First-principles data

Q: What does HSE06 give for orthorhombic CuCrO4 (space group Cmcm)?
A: The maximum local spin moment is 0.784 μ_B.